{"formula": "FeTaZr", "sg": "Imma, no. 74", "xc": "r2SCAN", "Fermi-level DOS including spin-orbit effects [per eV per atom]": 0.59, "E_coh with spin-orbit coupling [eV atom⁻¹]": 5.97}
{"formula": "Ba2Ir2Sn3Zn", "sg": "Cm, no. 8", "xc": "r2SCAN", "Fermi-level DOS including spin-orbit effects [per eV per atom]": 0.44}
{"formula": "Sn3TeSe8", "sg": "R-3m", "xc": "r2SCAN+rVV10", "Fermi-level DOS including spin-orbit effects [per eV per atom]": 0.05}
{"formula": "Ge4TaZr5", "sg": "P4/m, no. 83", "xc": "r2SCAN", "Fermi-level DOS including spin-orbit effects [per eV per atom]": 0.60}